Simulation summary

We ran GGA-PBEsol on RbZnAuTe2 (Cmme) (-1.2% biaxial strain in the (010) plane) and found that its volume is 32 Å³/atom.
We ran SevenNet-l3i5 (machine-learned potential) on BaAl2Mn2O8 (P-3, trigonal) and found that its lowest optical phonon at the zone centre (negative if imaginary) is -60.55 cm⁻¹.
When MnP-type VS is calculated with optPBE-vdW (remark: doubtful: it includes the strain energy of another functional's geometry), the formation energy is -1.0 eV/atom. When VS (phase not stated) is measured, the formation enthalpy is -188 kJ/mol, or -0.974 eV/atom (298 K).
When Sr3MoSe6 (C2/m, monoclinic) is calculated with r²SCAN, the mean distance from the Se site to its first shell of neighbours is 2.548 Å.
We ran r²SCAN+D4 on alpha-CO and found that its volume is 20 Å³/atom.
We ran HSE on Zn4MnSe4Te (I-4) (on the lattice of Cd4MnSe4Te) and found that its bulk modulus is 24 GPa.
When InGaSb2 (P4/mmm, tetragonal) (+2% axial strain in the [110] direction) is calculated with r²SCAN (remark: doubtful: the k-mesh, or the interpolation on it, may be too coarse), the lattice constant c is 5.940 Å, the mean distance to the nearest neighbour is 2.946 Å, the shortest distance from Sb to its first shell of neighbours is 2.946 Å and the mean transverse strain is -0.380 %.
We ran MVS on Sc4NiZnAlGa (R3m, rhombohedral) and found that its density of states within about 0.2 eV of the Fermi level is 0.498 states/eV per atom.
When MnRu2As (P4/mmm) (spins parallel) is calculated with GGA-PBEsol, the density of states within about 0.4 eV of the Fermi level is 0.627 states/eV per atom, the spin polarisation near the Fermi level is 47.52 % and the largest spin moment on one atom is 3.234 μB.
We ran SevenNet-l3i5 (machine-learned potential) on Sc3IrO6 (R-3, rhombohedral) and found that its bulk modulus is 179 GPa.
When TlHgSbBr6 (P312, trigonal) is calculated with HSE, the computed smallest direct gap is 2.939 eV and the hole mass (harmonic mean over directions) is 1.660 m_e.
When InAl5B2N8 (P3m1, trigonal) is calculated with r²SCAN, the mean electron effective mass is 0.71 m_e.
When VZnGa (P6_3/mmc, hexagonal) is calculated with PBEsol+SOC, the net magnetic moment is 0.3 μB/atom.
We ran r²SCAN on Y2SeO6 (I-42m) (-1% biaxial strain in the (110) plane) and found that its mean electron effective mass is 0.74 m_e.
When Y6Rh2Al5GaGe4 (Amm2, orthorhombic) is calculated with GGA-PBEsol, the density of states within about 0.4 eV of the Fermi level is 0.301 states/eV per atom.
When LaLu2TaO7 (Cmcm, orthorhombic) ((001)-plane biaxial strain: -0.75%) is calculated with r²SCAN0, the onset of strong absorption (10 per μm) is 6.994 eV, the reflectance at 589 nm is 10.62 %, the refractive index at 589 nm is 1.967, the extinction coefficient at 589 nm is 0.000, the refractive index at 193 nm is 2.398 and the extinction coefficient at 193 nm is 0.002.